First-principles data

At the DFT (r2SCAN) level, rhombohedral ZrNb2Fe4Ni (R3m, #160) (remark: the magnetic order is undecided) shows a site magnetic moment (max.) of 2.63 Bohr magnetons, a μ_0M of 0.00 T, an absolute value of the spin polarization at E_F of 0.00 % and a min(E_non-FM) − E_FM of -1 meV per magnetic atom.
At the r2SCAN+U level, MgCrP4O12 (C2/c) shows a bulk modulus B_0 of 68 GPa.